Calculated properties

According to r²SCAN, amorphous Co85Ta8B7 (remark: a learned potential made the glass) has a density of 9.790 g/cm³, a mean coordination of 12.4, a mean bond length of 2.506 Å and a formation energy of 0.0733 eV/atom.
According to r2SCAN+rVV10, Ge–Se glass (5 at.% Ge and 95 at.% Se) (remark: a learned potential made the glass) has a density of 4.189 g/cm³, a Young's modulus of 11.6 GPa, a mean coordination of 2.10, a mean bond length of 2.362 Å and a formation energy of 0.0504 eV/atom.
According to a learned potential, amorphous Si42Y36Al22 oxide has a density of 3.528 g/cm³, a number density of 74.67 atoms/nm³ and a mean coordination of the cations of 5.022.
At the r2SCAN+rVV10 level, amorphous Zn62In38 oxide (remark: a learned potential made the glass) shows a density of 6.134 g/cm³, a Young's modulus of 97.2 GPa, a mean coordination of the cations of 4.62, a mean bond length of 2.059 Å and a formation energy of -1.63 eV/atom.